r2SCAN gives monoclinic lanthanum niobium selenide (LaNbSe4) (C2/c) a mean distance from the Se site to its first shell of neighbours of 2.537 Å.